Relaxed structures from a DFT study of the reaction Si-H* + Al(NMe2)3 → Si-Al(NMe2)2* + HNMe2 (ligand exchange on a hydrogen-ended surface) on Si(100)-(2×1), with one H on each dimer atom

They can include metastable forms, forms that only their symmetry keeps from distorting, and reference structures, such as a clean host or a free molecule. Many lattices were held, and may come from another functional. Learned potentials proposed many of the starting structures, and made any amorphous part.

A slab (1 Al, 6 C, 42 H, 3 N and 56 Si atoms), relaxed in r2SCAN+rVV10 with the first 32 atoms held:
108
Lattice="10.8715 0 0 0 10.8715 0 0 0 30" pbc="T T F"
H 0.806 0.806 6.005
H 6.239 0.804 6
H 1.912 1.912 6.005
H 7.35 1.914 6
H 3.524 3.524 6.005
H 8.957 3.522 6
H 4.63 4.63 6.005
H 10.068 4.632 6
H 0.804 6.239 6
H 6.242 6.242 6.005
H 7.348 7.348 6.005
H 1.914 7.35 6
H 3.522 8.957 6
H 8.959 8.959 6.005
H 4.632 10.068 6
H 10.066 10.066 6.005
Si 0 0 6.928
Si 5.436 0 6.928
Si 2.718 2.718 6.928
Si 8.154 2.718 6.928
Si 0 5.436 6.928
Si 5.436 5.436 6.928
Si 2.718 8.154 6.928
Si 8.154 8.154 6.928
Si 4.077 1.359 8.287
Si 9.513 1.359 8.287
Si 1.359 4.077 8.287
Si 6.795 4.077 8.287
Si 4.077 6.795 8.287
Si 9.513 6.795 8.287
Si 1.359 9.513 8.287
Si 6.795 9.513 8.287
Si 8.131 0.023 9.642
Si 5.459 2.694 9.643
Si 10.85 2.739 9.643
Si 8.177 5.409 9.638
Si 2.694 5.46 9.642
Si 0.022 8.132 9.643
Si 5.411 8.179 9.641
Si 2.741 10.85 9.641
Si 1.361 1.357 10.918
Si 4.075 4.076 10.914
Si 6.796 6.793 10.905
Si 9.512 9.514 10.918
Si 6.795 1.357 11.084
Si 9.511 4.073 11.08
Si 1.361 6.798 11.083
Si 4.075 9.517 11.082
Si 0 0.003 12.236
Si 2.719 2.717 12.233
Si 5.433 5.442 12.22
Si 8.149 8.15 12.221
Si 5.433 0.002 12.487
Si 8.153 2.715 12.484
Si 10.868 5.436 12.474
Si 2.717 8.163 12.484
Si 9.588 1.283 13.731
Si 4.003 1.442 13.734
Si 1.428 4.003 13.714
Si 6.713 4.156 13.708
Si 4.155 6.727 13.714
Si 9.437 6.871 13.71
Si 6.866 9.426 13.714
Si 1.281 9.593 13.732
Si 2.211 0.514 14.949
Si 0.507 2.217 14.945
Si 4.916 3.255 14.932
Si 3.212 4.946 14.923
Si 7.653 5.934 14.923
Si 5.949 7.635 14.943
Si 10.361 8.653 14.94
Si 8.656 10.348 14.922
H 2.594 0.142 16.343
H 0.141 2.614 16.337
H 5.279 2.937 16.34
H 2.838 5.325 16.32
H 8.045 5.534 16.306
H 5.581 7.994 16.344
H 10.722 8.266 16.337
H 8.243 10.685 16.322
H 5.855 0.529 16.381
H 7.629 2.133 17.253
C 5.674 0.263 17.442
H 5.315 10.102 17.461
H 9.879 0.782 17.63
H 0.343 10.489 17.603
H 4.86 0.916 17.794
N 6.863 0.417 18.248
C 10.466 0.104 18.253
C 7.334 1.784 18.262
H 7.027 6.38 18.299
H 8.629 7.1 18.513
H 6.55 2.47 18.616
Al 7.859 9.879 18.708
H 5.023 7.694 18.831
H 8.199 1.893 18.922
C 7.627 7.038 18.948
N 9.622 10.006 18.913
H 0.155 0.719 18.977
N 7.026 8.349 19.062
H 0.257 8.531 19.147
C 5.658 8.264 19.53
H 5.221 9.26 19.648
C 10.398 9.104 19.742
H 7.71 6.536 19.927
H 9.749 8.391 20.257
H 5.599 7.757 20.506
H 0.094 9.655 20.508

A slab (1 Al, 6 C, 42 H, 3 N and 56 Si atoms), relaxed in r2SCAN+rVV10 with the first 32 atoms held:
108
Lattice="10.8715 0 0 0 10.8715 0 0 0 30" pbc="T T F"
H 0.806 0.806 6.005
H 6.239 0.804 6
H 1.912 1.912 6.005
H 7.35 1.914 6
H 3.524 3.524 6.005
H 8.957 3.522 6
H 4.63 4.63 6.005
H 10.068 4.632 6
H 0.804 6.239 6
H 6.242 6.242 6.005
H 7.348 7.348 6.005
H 1.914 7.35 6
H 3.522 8.957 6
H 8.959 8.959 6.005
H 4.632 10.068 6
H 10.066 10.066 6.005
Si 0 0 6.928
Si 5.436 0 6.928
Si 2.718 2.718 6.928
Si 8.154 2.718 6.928
Si 0 5.436 6.928
Si 5.436 5.436 6.928
Si 2.718 8.154 6.928
Si 8.154 8.154 6.928
Si 4.077 1.359 8.287
Si 9.513 1.359 8.287
Si 1.359 4.077 8.287
Si 6.795 4.077 8.287
Si 4.077 6.795 8.287
Si 9.513 6.795 8.287
Si 1.359 9.513 8.287
Si 6.795 9.513 8.287
Si 8.129 0.022 9.642
Si 5.463 2.69 9.639
Si 10.849 2.743 9.643
Si 8.176 5.413 9.644
Si 2.693 5.459 9.64
Si 0.019 8.134 9.64
Si 5.414 8.177 9.644
Si 2.744 10.848 9.644
Si 1.357 1.357 10.914
Si 4.08 4.073 10.903
Si 6.8 6.801 10.921
Si 9.508 9.512 10.917
Si 6.795 1.356 11.086
Si 9.509 4.076 11.086
Si 1.355 6.798 11.076
Si 4.083 9.516 11.087
Si 10.858 0.009 12.227
Si 2.725 2.717 12.219
Si 5.433 5.434 12.216
Si 8.153 8.162 12.247
Si 8.159 2.704 12.488
Si 10.864 5.448 12.478
Si 2.71 8.161 12.473
Si 5.453 10.862 12.5
Si 9.565 1.25 13.742
Si 3.999 1.428 13.721
Si 1.431 4.002 13.694
Si 6.722 4.154 13.708
Si 4.148 6.722 13.699
Si 9.442 6.887 13.738
Si 1.264 9.591 13.707
Si 6.913 9.455 13.764
Si 2.186 0.512 14.915
Si 0.497 2.218 14.903
Si 4.908 3.252 14.905
Si 3.205 4.945 14.917
Si 7.643 5.94 14.93
Si 5.937 7.639 14.917
Si 10.348 8.7 14.952
Si 8.636 10.414 15.1
H 5.622 10.674 16.198
H 2.527 0.133 16.32
H 0.189 2.627 16.297
H 5.261 2.924 16.329
H 2.841 5.309 16.32
H 7.996 5.553 16.33
H 5.531 7.958 16.319
H 10.8 8.286 16.315
H 8.124 8.154 17.016
H 6.447 1.764 17.202
C 5.493 10.851 17.268
H 4.497 0.394 17.448
Al 8.398 0.147 17.528
H 8.147 3.116 17.55
N 6.54 0.905 17.75
H 9.851 3.53 17.676
H 5.6 9.902 17.796
C 9.053 2.926 18.138
C 8.293 8.179 18.098
N 9.382 1.522 18.181
H 0.605 1.832 18.339
H 9.182 7.559 18.304
H 7.432 7.672 18.57
N 8.453 9.536 18.559
C 10.65 1.299 18.84
H 0.026 0.233 18.85
H 8.891 3.352 19.146
C 6.294 1.248 19.17
H 5.297 1.684 19.291
H 7.054 1.947 19.516
H 6.359 0.331 19.757
H 10.636 1.649 19.888
C 8.714 9.578 19.982
H 9.628 9.021 20.251
H 8.844 10.609 20.324
H 7.89 9.13 20.566

A slab (1 Al, 6 C, 42 H, 3 N and 56 Si atoms), relaxed in r2SCAN+rVV10 with the first 32 atoms held:
108
Lattice="10.8715 0 0 0 10.8715 0 0 0 30" pbc="T T F"
H 0.806 0.806 6.005
H 6.239 0.804 6
H 1.912 1.912 6.005
H 7.35 1.914 6
H 3.524 3.524 6.005
H 8.957 3.522 6
H 4.63 4.63 6.005
H 10.068 4.632 6
H 0.804 6.239 6
H 6.242 6.242 6.005
H 7.348 7.348 6.005
H 1.914 7.35 6
H 3.522 8.957 6
H 8.959 8.959 6.005
H 4.632 10.068 6
H 10.066 10.066 6.005
Si 0 0 6.928
Si 5.436 0 6.928
Si 2.718 2.718 6.928
Si 8.154 2.718 6.928
Si 0 5.436 6.928
Si 5.436 5.436 6.928
Si 2.718 8.154 6.928
Si 8.154 8.154 6.928
Si 4.077 1.359 8.287
Si 9.513 1.359 8.287
Si 1.359 4.077 8.287
Si 6.795 4.077 8.287
Si 4.077 6.795 8.287
Si 9.513 6.795 8.287
Si 1.359 9.513 8.287
Si 6.795 9.513 8.287
Si 8.13 0.022 9.642
Si 5.461 2.693 9.64
Si 10.849 2.742 9.642
Si 8.177 5.411 9.641
Si 2.695 5.459 9.641
Si 0.023 8.133 9.642
Si 5.414 8.177 9.643
Si 2.74 10.848 9.643
Si 1.358 1.36 10.917
Si 4.079 4.075 10.91
Si 6.797 6.794 10.915
Si 9.511 9.513 10.917
Si 6.795 1.356 11.082
Si 9.512 4.076 11.083
Si 1.362 6.799 11.08
Si 4.076 9.512 11.083
Si 10.864 0.007 12.232
Si 2.727 2.714 12.226
Si 5.434 5.436 12.224
Si 8.158 8.148 12.233
Si 8.151 2.715 12.481
Si 0.003 5.441 12.476
Si 2.719 8.156 12.485
Si 5.436 10.869 12.485
Si 9.583 1.289 13.733
Si 4.003 1.433 13.729
Si 1.445 4.007 13.702
Si 6.714 4.151 13.712
Si 4.159 6.718 13.722
Si 9.444 6.868 13.729
Si 6.869 9.427 13.72
Si 1.278 9.595 13.716
Si 2.196 0.518 14.932
Si 0.514 2.23 14.921
Si 4.928 3.229 14.938
Si 3.225 4.931 14.935
Si 7.653 5.925 14.933
Si 5.957 7.631 14.941
Si 10.37 8.665 14.945
Si 8.655 10.356 14.935
H 2.523 0.161 16.34
H 0.186 2.636 16.316
H 5.308 2.86 16.334
H 2.841 5.308 16.328
H 8.022 5.523 16.322
H 5.602 7.993 16.341
H 10.771 8.308 16.336
H 8.233 10.717 16.33
H 4.405 9.816 16.971
H 5.315 0.449 17.203
H 9.011 2.371 17.381
C 4.869 10.469 17.73
H 9.885 0.936 17.942
H 9.431 7.287 17.881
H 7.677 7.512 17.994
C 9.178 1.713 18.252
H 6.76 2.834 18.253
H 4.047 10.857 18.357
C 8.62 7.644 18.535
H 4.859 7.884 18.497
N 5.857 9.759 18.506
N 7.94 1.135 18.718
Al 7.557 10.269 18.65
H 0.054 8.999 18.914
N 8.806 9.029 18.912
H 9.668 2.324 19.026
C 6.983 2.154 19.093
C 5.287 8.622 19.197
H 6.041 1.704 19.418
H 8.6 6.977 19.413
C 10.076 9.247 19.571
H 6.045 8.112 19.798
H 7.362 2.778 19.918
H 4.474 8.931 19.874
H 10.18 10.292 19.877
H 10.173 8.624 20.474

A slab (1 Al, 6 C, 42 H, 3 N and 56 Si atoms), relaxed in r2SCAN+rVV10 with the first 32 atoms held:
108
Lattice="10.8715 0 0 0 10.8715 0 0 0 30" pbc="T T F"
H 0.806 0.806 6.005
H 6.239 0.804 6
H 1.912 1.912 6.005
H 7.35 1.914 6
H 3.524 3.524 6.005
H 8.957 3.522 6
H 4.63 4.63 6.005
H 10.068 4.632 6
H 0.804 6.239 6
H 6.242 6.242 6.005
H 7.348 7.348 6.005
H 1.914 7.35 6
H 3.522 8.957 6
H 8.959 8.959 6.005
H 4.632 10.068 6
H 10.066 10.066 6.005
Si 0 0 6.928
Si 5.436 0 6.928
Si 2.718 2.718 6.928
Si 8.154 2.718 6.928
Si 0 5.436 6.928
Si 5.436 5.436 6.928
Si 2.718 8.154 6.928
Si 8.154 8.154 6.928
Si 4.077 1.359 8.287
Si 9.513 1.359 8.287
Si 1.359 4.077 8.287
Si 6.795 4.077 8.287
Si 4.077 6.795 8.287
Si 9.513 6.795 8.287
Si 1.359 9.513 8.287
Si 6.795 9.513 8.287
Si 8.131 0.023 9.643
Si 5.46 2.694 9.643
Si 10.85 2.739 9.643
Si 8.177 5.411 9.639
Si 2.694 5.459 9.642
Si 0.023 8.132 9.643
Si 5.411 8.18 9.641
Si 2.74 10.85 9.642
Si 1.361 1.359 10.92
Si 4.075 4.075 10.914
Si 6.795 6.794 10.906
Si 9.513 9.514 10.918
Si 6.795 1.356 11.084
Si 9.51 4.074 11.08
Si 1.361 6.797 11.083
Si 4.075 9.518 11.083
Si 0.001 0.001 12.238
Si 2.722 2.716 12.235
Si 5.434 5.441 12.22
Si 8.151 8.149 12.222
Si 5.434 0.002 12.489
Si 8.153 2.715 12.484
Si 10.87 5.434 12.474
Si 2.718 8.161 12.484
Si 9.589 1.283 13.732
Si 4.004 1.441 13.738
Si 1.431 4.001 13.715
Si 6.714 4.157 13.708
Si 4.158 6.726 13.715
Si 9.438 6.87 13.71
Si 6.869 9.426 13.715
Si 1.282 9.591 13.733
Si 0.51 2.215 14.946
Si 4.917 3.257 14.934
Si 3.214 4.947 14.925
Si 7.656 5.933 14.925
Si 5.952 7.636 14.944
Si 10.361 8.652 14.942
Si 8.658 10.35 14.926
Si 2.213 0.51 14.952
H 2.598 0.131 16.344
H 0.138 2.616 16.336
H 5.281 2.947 16.343
H 2.844 5.323 16.323
H 8.05 5.523 16.304
H 5.577 7.999 16.344
H 10.722 8.261 16.338
H 8.243 10.693 16.323
H 5.849 0.543 16.395
H 7.661 2.129 17.233
C 5.672 0.293 17.461
H 5.302 10.136 17.496
H 0.307 10.413 17.584
H 9.892 0.756 17.685
H 4.866 0.958 17.81
C 7.362 1.802 18.247
H 6.822 6.45 18.243
C 10.465 0.032 18.27
N 6.869 0.442 18.257
H 8.463 7.073 18.473
H 6.591 2.508 18.592
Al 7.826 9.879 18.725
H 8.229 1.907 18.904
C 7.462 7.047 18.913
H 4.889 7.852 18.876
N 9.596 9.941 18.91
H 0.194 0.593 19.004
H 0.182 8.409 19.078
N 6.934 8.383 19.087
C 5.573 8.354 19.583
C 10.35 8.987 19.7
H 5.194 9.366 19.753
H 7.524 6.501 19.869
H 9.683 8.281 20.201
H 5.507 7.808 20.537
H 0.075 9.492 20.475

A slab (1 Al, 6 C, 42 H, 3 N and 56 Si atoms), relaxed in r2SCAN+rVV10 with the first 32 atoms held:
108
Lattice="10.8715 0 0 0 10.8715 0 0 0 30" pbc="T T F"
H 0.806 0.806 6.005
H 6.239 0.804 6
H 1.912 1.912 6.005
H 7.35 1.914 6
H 3.524 3.524 6.005
H 8.957 3.522 6
H 4.63 4.63 6.005
H 10.068 4.632 6
H 0.804 6.239 6
H 6.242 6.242 6.005
H 7.348 7.348 6.005
H 1.914 7.35 6
H 3.522 8.957 6
H 8.959 8.959 6.005
H 4.632 10.068 6
H 10.066 10.066 6.005
Si 0 0 6.928
Si 5.436 0 6.928
Si 2.718 2.718 6.928
Si 8.154 2.718 6.928
Si 0 5.436 6.928
Si 5.436 5.436 6.928
Si 2.718 8.154 6.928
Si 8.154 8.154 6.928
Si 4.077 1.359 8.287
Si 9.513 1.359 8.287
Si 1.359 4.077 8.287
Si 6.795 4.077 8.287
Si 4.077 6.795 8.287
Si 9.513 6.795 8.287
Si 1.359 9.513 8.287
Si 6.795 9.513 8.287
Si 8.132 0.023 9.642
Si 5.461 2.693 9.64
Si 10.848 2.74 9.642
Si 8.176 5.414 9.642
Si 2.695 5.459 9.642
Si 0.022 8.131 9.642
Si 5.411 8.177 9.642
Si 2.741 10.848 9.642
Si 1.357 1.357 10.915
Si 4.079 4.075 10.91
Si 6.794 6.797 10.916
Si 9.513 9.513 10.917
Si 6.796 1.359 11.082
Si 9.511 4.076 11.081
Si 1.359 6.797 11.081
Si 4.075 9.512 11.083
Si 2.718 2.718 12.222
Si 5.438 5.43 12.226
Si 8.15 8.158 12.231
Si 0.002 10.867 12.235
Si 5.436 0.001 12.48
Si 8.153 2.718 12.485
Si 10.869 5.438 12.477
Si 2.715 8.154 12.486
Si 9.594 1.285 13.723
Si 3.996 1.433 13.713
Si 1.439 4.004 13.71
Si 6.718 4.152 13.726
Si 4.155 6.714 13.711
Si 9.432 6.871 13.716
Si 6.867 9.441 13.729
Si 1.279 9.585 13.736
Si 2.214 0.509 14.943
Si 0.518 2.217 14.929
Si 4.92 3.222 14.929
Si 3.225 4.929 14.933
Si 7.646 5.943 14.939
Si 5.941 7.641 14.93
Si 10.358 8.65 14.949
Si 8.666 10.366 14.937
H 2.596 0.148 16.34
H 0.152 2.609 16.318
H 5.28 2.836 16.321
H 2.848 5.304 16.328
H 8.025 5.58 16.337
H 5.543 8.004 16.319
H 10.716 8.244 16.337
H 8.276 10.763 16.338
H 10.739 0.268 17.269
H 4.934 9.966 17.446
H 5.404 0.785 17.638
H 9.333 3.654 17.765
H 6.819 3.713 17.877
H 0.58 9.71 18.032
C 0.065 10.663 18.237
C 5.349 10.697 18.159
H 6.189 8.227 18.369
Al 8.144 0.383 18.638
N 8.075 2.167 18.608
H 10.176 2.338 18.606
C 9.284 2.968 18.627
N 6.652 10.275 18.625
C 6.909 3.015 18.725
H 0.789 0.434 18.772
H 5.989 2.429 18.778
N 9.715 10.46 18.977
H 4.613 10.796 18.976
C 6.627 8.911 19.113
H 7.639 8.556 19.327
H 9.334 3.59 19.535
H 6.963 3.629 19.638
H 10.352 8.733 20.035
H 6.027 8.812 20.032
C 9.962 9.749 20.215
H 9.046 9.649 20.806
H 10.701 10.27 20.848

A slab (1 Al, 6 C, 42 H, 3 N and 56 Si atoms), relaxed in r2SCAN+rVV10 with the first 32 atoms held:
108
Lattice="10.8715 0 0 0 10.8715 0 0 0 30" pbc="T T F"
H 0.806 0.806 6.006
H 6.239 0.804 6
H 1.912 1.912 6.006
H 7.35 1.914 6
H 3.524 3.524 6.006
H 8.957 3.522 6
H 4.63 4.63 6.006
H 10.068 4.632 6
H 0.804 6.239 6
H 6.242 6.242 6.006
H 7.348 7.348 6.006
H 1.914 7.35 6
H 3.522 8.957 6
H 8.959 8.959 6.006
H 4.632 10.068 6
H 10.066 10.066 6.006
Si 0 0 6.928
Si 5.436 0 6.928
Si 2.718 2.718 6.928
Si 8.154 2.718 6.928
Si 0 5.436 6.928
Si 5.436 5.436 6.928
Si 2.718 8.154 6.928
Si 8.154 8.154 6.928
Si 4.077 1.359 8.287
Si 9.513 1.359 8.287
Si 1.359 4.077 8.287
Si 6.795 4.077 8.287
Si 4.077 6.795 8.287
Si 9.513 6.795 8.287
Si 1.359 9.513 8.287
Si 6.795 9.513 8.287
Si 8.132 0.022 9.643
Si 5.46 2.694 9.643
Si 10.85 2.739 9.644
Si 8.177 5.41 9.639
Si 2.695 5.459 9.642
Si 0.024 8.132 9.644
Si 5.411 8.18 9.642
Si 2.74 10.85 9.642
Si 1.36 1.357 10.92
Si 4.074 4.074 10.914
Si 6.794 6.793 10.907
Si 9.513 9.513 10.918
Si 6.795 1.355 11.084
Si 9.511 4.073 11.081
Si 1.362 6.797 11.083
Si 4.075 9.517 11.084
Si 0 0 12.238
Si 2.721 2.715 12.235
Si 5.433 5.439 12.22
Si 8.15 8.149 12.223
Si 5.434 0.001 12.49
Si 8.152 2.714 12.484
Si -0.001 5.434 12.474
Si 2.719 8.16 12.486
Si 9.588 1.282 13.732
Si 4.004 1.44 13.738
Si 1.43 4.001 13.716
Si 6.713 4.154 13.708
Si 4.159 6.724 13.716
Si 9.438 6.869 13.709
Si 6.868 9.424 13.717
Si 1.282 9.59 13.734
Si 0.508 2.215 14.947
Si 4.918 3.254 14.935
Si 3.213 4.945 14.926
Si 7.657 5.929 14.924
Si 5.953 7.632 14.947
Si 10.36 8.651 14.942
Si 8.657 10.348 14.924
Si 2.212 0.51 14.952
H 2.594 0.134 16.346
H 0.136 2.615 16.337
H 5.282 2.937 16.344
H 2.841 5.323 16.322
H 8.055 5.519 16.301
H 5.584 7.994 16.348
H 10.717 8.265 16.341
H 8.244 10.688 16.323
H 5.852 0.527 16.402
H 7.618 2.133 17.297
C 5.668 0.251 17.46
H 5.314 10.088 17.469
H 0.309 10.495 17.56
H 9.862 0.8 17.683
H 4.848 0.896 17.813
H 6.944 6.396 18.238
C 10.458 0.086 18.255
N 6.853 0.405 18.272
C 7.314 1.775 18.3
H 8.567 7.065 18.459
H 6.523 2.454 18.651
Al 7.851 9.861 18.71
H 4.975 7.754 18.841
C 7.567 7.017 18.902
N 9.619 9.968 18.893
H 0.174 0.657 18.992
H 8.172 1.884 18.969
H 0.234 8.462 19.022
N 7.002 8.339 19.062
C 5.639 8.278 19.55
C 10.403 9.022 19.662
H 5.236 9.281 19.713
H 7.644 6.482 19.863
H 9.757 8.299 20.166
H 0.131 9.531 20.433
H 5.581 7.734 20.506

A slab (1 Al, 4 C, 35 H, 2 N and 56 Si atoms), relaxed in r2SCAN+rVV10 with the first 32 atoms held:
98
Lattice="10.8715 0 0 0 10.8715 0 0 0 30" pbc="T T F"
H 0.806 0.806 6.005
H 6.239 0.804 6
H 1.912 1.912 6.005
H 7.35 1.914 6
H 3.524 3.524 6.005
H 8.957 3.522 6
H 4.63 4.63 6.005
H 10.068 4.632 6
H 0.804 6.239 6
H 6.242 6.242 6.005
H 7.348 7.348 6.005
H 1.914 7.35 6
H 3.522 8.957 6
H 8.959 8.959 6.005
H 4.632 10.068 6
H 10.066 10.066 6.005
Si 0 0 6.928
Si 5.436 0 6.928
Si 2.718 2.718 6.928
Si 8.154 2.718 6.928
Si 0 5.436 6.928
Si 5.436 5.436 6.928
Si 2.718 8.154 6.928
Si 8.154 8.154 6.928
Si 4.077 1.359 8.287
Si 9.513 1.359 8.287
Si 1.359 4.077 8.287
Si 6.795 4.077 8.287
Si 4.077 6.795 8.287
Si 9.513 6.795 8.287
Si 1.359 9.513 8.287
Si 6.795 9.513 8.287
Si 8.13 0.025 9.642
Si 5.46 2.694 9.642
Si 10.847 2.742 9.642
Si 8.178 5.41 9.643
Si 2.694 5.459 9.641
Si 0.021 8.132 9.641
Si 5.414 8.175 9.642
Si 2.743 10.848 9.642
Si 1.358 1.36 10.912
Si 4.075 4.075 10.912
Si 6.796 6.793 10.915
Si 9.511 9.514 10.914
Si 6.797 1.361 11.084
Si 9.51 4.074 11.087
Si 1.356 6.795 11.08
Si 4.08 9.512 11.083
Si 10.868 0.005 12.225
Si 2.714 2.719 12.226
Si 5.435 5.432 12.226
Si 8.151 8.157 12.227
Si 8.155 2.714 12.495
Si 10.868 5.437 12.483
Si 2.715 8.153 12.477
Si 5.444 10.87 12.483
Si 9.589 1.267 13.733
Si 4 1.434 13.711
Si 1.432 4 13.721
Si 6.713 4.154 13.727
Si 4.152 6.719 13.712
Si 9.43 6.877 13.719
Si 6.889 9.443 13.726
Si 1.279 9.593 13.71
Si 2.215 0.503 14.929
Si 0.513 2.204 14.937
Si 4.915 3.224 14.934
Si 3.221 4.933 14.934
Si 7.634 5.955 14.934
Si 5.931 7.66 14.929
Si 10.358 8.675 14.927
Si 8.646 10.384 15.005
H 8.11 2.657 16.171
H 2.594 0.124 16.323
H 0.163 2.567 16.342
H 5.268 2.829 16.33
H 2.849 5.312 16.33
H 8.019 5.59 16.328
H 5.533 8.043 16.316
H 10.776 8.279 16.307
C 8.157 2.862 17.247
H 8.524 8.023 17.325
Al 8.056 10.867 17.321
H 9.061 3.462 17.433
H 7.29 3.493 17.497
N 8.165 1.634 18.01
H 7.037 7.498 18.13
C 7.914 8.155 18.224
N 7.528 9.541 18.388
H 8.506 7.794 19.079
C 8.288 1.899 19.432
H 5.752 9.083 19.428
C 6.647 9.716 19.526
H 9.184 2.503 19.64
H 6.312 10.753 19.608
H 7.422 2.457 19.821
H 8.375 0.968 19.997
H 7.137 9.44 20.473

A slab (1 Al, 4 C, 35 H, 2 N and 56 Si atoms), relaxed in r2SCAN+rVV10 with the first 32 atoms held:
98
Lattice="10.8715 0 0 0 10.8715 0 0 0 30" pbc="T T F"
H 0.806 0.806 6.005
H 6.239 0.804 6
H 1.912 1.912 6.005
H 7.35 1.914 6
H 3.524 3.524 6.005
H 8.957 3.522 6
H 4.63 4.63 6.005
H 10.068 4.632 6
H 0.804 6.239 6
H 6.242 6.242 6.005
H 7.348 7.348 6.005
H 1.914 7.35 6
H 3.522 8.957 6
H 8.959 8.959 6.005
H 4.632 10.068 6
H 10.066 10.066 6.005
Si 0 0 6.928
Si 5.436 0 6.928
Si 2.718 2.718 6.928
Si 8.154 2.718 6.928
Si 0 5.436 6.928
Si 5.436 5.436 6.928
Si 2.718 8.154 6.928
Si 8.154 8.154 6.928
Si 4.077 1.359 8.287
Si 9.513 1.359 8.287
Si 1.359 4.077 8.287
Si 6.795 4.077 8.287
Si 4.077 6.795 8.287
Si 9.513 6.795 8.287
Si 1.359 9.513 8.287
Si 6.795 9.513 8.287
Si 8.129 0.023 9.642
Si 5.459 2.693 9.642
Si 10.85 2.74 9.642
Si 8.177 5.411 9.642
Si 2.695 5.46 9.641
Si 0.022 8.132 9.641
Si 5.412 8.178 9.642
Si 2.743 10.848 9.644
Si 1.361 1.358 10.916
Si 4.077 4.076 10.913
Si 6.795 6.796 10.911
Si 9.51 9.512 10.914
Si 6.793 1.357 11.084
Si 9.512 4.072 11.083
Si 1.36 6.799 11.08
Si 4.079 9.514 11.087
Si 10.867 0.001 12.226
Si 2.721 2.718 12.229
Si 5.436 5.438 12.223
Si 8.148 8.157 12.229
Si 8.155 2.709 12.485
Si 0.001 5.438 12.475
Si 2.716 8.157 12.486
Si 5.44 10.869 12.494
Si 9.582 1.264 13.726
Si 4 1.438 13.728
Si 1.434 4.004 13.714
Si 6.719 4.154 13.71
Si 4.156 6.719 13.719
Si 9.433 6.872 13.711
Si 6.885 9.437 13.736
Si 1.275 9.595 13.721
Si 2.197 0.52 14.936
Si 0.493 2.222 14.929
Si 4.93 3.237 14.935
Si 3.223 4.933 14.935
Si 7.651 5.936 14.929
Si 5.951 7.638 14.939
Si 10.349 8.667 14.928
Si 8.64 10.381 15.007
H 5.492 0.057 16.188
H 2.56 0.138 16.331
H 0.108 2.617 16.317
H 5.325 2.882 16.331
H 2.847 5.309 16.33
H 8.03 5.554 16.323
H 5.586 7.984 16.344
H 10.747 8.252 16.308
Al 8.148 0.045 17.337
H 0.128 10.529 17.298
C 5.284 10.828 17.261
H 4.67 9.925 17.399
H 4.667 0.819 17.555
N 6.511 10.76 18.021
C 10.859 0.215 18.229
H 0.619 1.115 18.175
N 9.465 0.55 18.425
H 0.375 10.461 19.049
C 6.246 10.549 19.433
C 9.269 1.352 19.617
H 9.883 2.265 19.58
H 5.64 9.643 19.583
H 8.225 1.659 19.715
H 5.69 0.518 19.877
H 7.177 10.425 19.991
H 9.551 0.808 20.533

A slab (1 Al, 4 C, 35 H, 2 N and 56 Si atoms), relaxed in r2SCAN+rVV10 with the first 32 atoms held:
98
Lattice="10.8715 0 0 0 10.8715 0 0 0 30" pbc="T T F"
H 0.806 0.806 6.005
H 6.239 0.804 6
H 1.912 1.912 6.005
H 7.35 1.914 6
H 3.524 3.524 6.005
H 8.957 3.522 6
H 4.63 4.63 6.005
H 10.068 4.632 6
H 0.804 6.239 6
H 6.242 6.242 6.005
H 7.348 7.348 6.005
H 1.914 7.35 6
H 3.522 8.957 6
H 8.959 8.959 6.005
H 4.632 10.068 6
H 10.066 10.066 6.005
Si 0 0 6.928
Si 5.436 0 6.928
Si 2.718 2.718 6.928
Si 8.154 2.718 6.928
Si 0 5.436 6.928
Si 5.436 5.436 6.928
Si 2.718 8.154 6.928
Si 8.154 8.154 6.928
Si 4.077 1.359 8.287
Si 9.513 1.359 8.287
Si 1.359 4.077 8.287
Si 6.795 4.077 8.287
Si 4.077 6.795 8.287
Si 9.513 6.795 8.287
Si 1.359 9.513 8.287
Si 6.795 9.513 8.287
Si 8.13 0.025 9.641
Si 5.46 2.694 9.642
Si 10.846 2.743 9.641
Si 8.177 5.412 9.643
Si 2.695 5.459 9.641
Si 0.022 8.131 9.641
Si 5.414 8.175 9.643
Si 2.743 10.848 9.642
Si 1.357 1.36 10.909
Si 4.077 4.077 10.914
Si 6.796 6.794 10.918
Si 9.511 9.514 10.913
Si 6.797 1.362 11.084
Si 9.509 4.074 11.086
Si 1.357 6.795 11.079
Si 4.081 9.511 11.083
Si -0.001 0.003 12.224
Si 2.713 2.72 12.222
Si 5.438 5.43 12.232
Si 8.151 8.161 12.229
Si 5.444 -0.001 12.483
Si 8.155 2.715 12.495
Si 10.867 5.438 12.481
Si 2.716 8.153 12.477
Si 9.589 1.267 13.727
Si 3.997 1.434 13.705
Si 1.433 4.002 13.717
Si 6.715 4.15 13.736
Si 4.151 6.718 13.714
Si 9.434 6.881 13.716
Si 6.889 9.448 13.731
Si 1.279 9.59 13.711
Si 2.216 0.502 14.926
Si 0.516 2.203 14.93
Si 4.91 3.219 14.934
Si 3.221 4.931 14.934
Si 7.641 5.957 14.93
Si 5.935 7.657 14.928
Si 10.358 8.676 14.932
Si 8.652 10.387 15.007
H 2.596 0.128 16.322
H 0.16 2.567 16.335
H 8.498 2.727 16.277
H 5.241 2.814 16.332
H 2.848 5.304 16.331
H 8.033 5.613 16.327
H 5.553 8.033 16.324
H 10.772 8.279 16.311
H 7.197 3.558 17.143
H 8.135 8.074 17.092
Al 8.154 0.045 17.338
C 8.075 2.91 17.271
H 8.819 3.482 17.848
N 7.714 1.67 17.921
C 8.229 8.198 18.176
H 9.136 7.66 18.493
N 8.294 9.599 18.528
H 7.365 7.694 18.636
H 6.088 2.53 18.952
C 6.978 1.912 19.149
H 6.64 0.973 19.593
H 7.586 2.445 19.897
C 8.504 9.786 19.949
H 8.657 10.841 20.187
H 9.396 9.236 20.286
H 7.654 9.42 20.547
